{"compound": "InGaZnO4 (amorphous, quench rate = 3 K/ps)", "system": "In atom (bonded to 5 O; to 4 O without the defect; 3.37 Å from the defect) at an O vacancy (charge +2; the missing O was bonded to 2 In and 1 Zn; nearest metals In at 2.2 Å, Zn at 2.5 Å, Ga at 2.9 Å, In at 3.4 Å and Zn at 3.5 Å)", "method": "HSE06 on r2SCAN geometries", "remark": "such values missed their lab check, which had only other elements; a learned potential made the glass; the sign means little, as η is near 1", "indium-115 quadrupolar coupling C_Q [MHz]": -321}